Simulation summary

Within DFT (PBEsol), the (112̄0) surface plane of C₄MoTi₂V in R3m (6.0 Å thin film) is found to have a density of states within about 0.2 eV of the Fermi level of 0.519 states/eV per atom. Within DD-r2SCANH, AuGaSe2 in P42/m is found to have a calculated widest gap near the Fermi level of 3.718 eV and a calculated gap between filled and empty levels of 3.718 eV. Within r2SCAN meta-GGA, the (100) surface plane of Au₅Ga₂Ge₂ in C2/m (10.7 Å thin film) is found to have a surface energy of 0.64 J/m². Within DFT (PBEsol), a neutral vacancy on the gallium sublattice (VGa) (site 1 of 3) in Al₂As₆Ga₅P in I4̄m2 (28-site supercell) is found to have a mean outward shift of the defect site's first shell of neighbours of -0.192 Å and a largest shift of a host atom of 0.315 Å. The (010) surface plane of CdHg₄Te₅ in Imm2 (11.5 Å thin film) was studied in HSE06 hybrid DFT, where its calculated band gap equals 1.31 eV. Experiment gives bulk Hg0.8Cd0.2Te (alloy, F-43m) a band gap of 0.16 eV (298 K, optical absorption). Within optB88-vdW, a calcium substitutional on magnesium (CaMg) in MgRh₂ in Fd3̄m (1-in-8 replacement) is found to have a density of states within about 0.4 eV of the Fermi level of 1.011 states/eV per atom. The (112̄0) surface plane of Pb₂SrTe₃ in P3̄m1 (4.6 Å thin film) was studied in r2SCAN+rVV10, where its electron affinity equals 2.72 eV. AgAlLa₄Zn₂ in R3̄m was studied in r2SCAN+SOC (remark: doubtful: it includes the strain energy of another functional's geometry), where its formation energy equals -0.32 eV per atom. Within vdW-DF-cx, the (100) surface plane of In₂Rh₂Sn in P4/mbm (10.6 Å thin film) is found to have a work function of 4.54 eV. The (010) surface of Ba3In2Bi4 in C2/m (7.4 Å film) was studied in HSE06 hybrid DFT (remark: doubtful: this k-mesh is coarse for a metal), where its ionization potential equals 3.48 eV. The (101̄0) surface plane of BiCs₂I₆In in R3̄ (10.2 Å thin film) was studied in r2SCAN+D3(BJ), where its surface energy equals 0.20 J/m². Y substituting for Pd in Pd in Fm-3m (1 in 27) was studied in DFT (PBEsol), where its density of states within about 0.4 eV of the Fermi level equals 1.504 states/eV per atom. Cd₂Cu₂MgPtY₃ in Amm2 was studied in DFT (PBEsol), where its reflectance at 589 nm equals 58.58 %, its refractive index at 589 nm equals 2.184, its extinction coefficient at 589 nm equals 3.310, its refractive index at 193 nm equals 1.093 and its extinction coefficient at 193 nm equals 1.743. The (112̄0) surface plane of Al₂AsBP₂ in P3m1 (7.4 Å thin film) was studied in PET-MAD-S 1.6 (machine-learned potential), where its surface energy equals 0.91 J/m². The (010) surface plane of S₂SeY₂ in Immm (10.7 Å thin film) was studied in DFT (PBEsol), where its ionization potential equals 5.73 eV. Within r2SCAN+D3(BJ), a sheet of TaMoTe4 in Pmn21 (2 layers) is found to have a cleavage energy of 0.53 J/m².